Compound; Case; Method; Remark; Computed energy band gap (counting any defect levels) [eV]
antipolar Pbca-Hf₀.₅Zr₀.₅O₂ with 1.56% O-site vacancies that are not charge-compensated; Hf₁₆Zr₁₆O₆₃ SQS supercell, one configuration, matched to the polar phase's (001) plane at +2% biaxial strain, own lowest-energy orientation; HSE06 on r2SCAN+rVV10 geometries; not checked against measurements; 2.31